First-principles data

- gallium orthoniobate(110) surface (No. 109), 7.0 Å film: vdW-DF3-opt2 (remark: doubtful: it includes the strain energy of another functional's geometry) surface energy per unit area 1.1 J/m²
- Pd5Ag3 (Fmmm), (110) surface, 6.8 Å film: PET-MAD-S 1.6 (machine-learned potential) surface energy per unit area 1.3 J/m²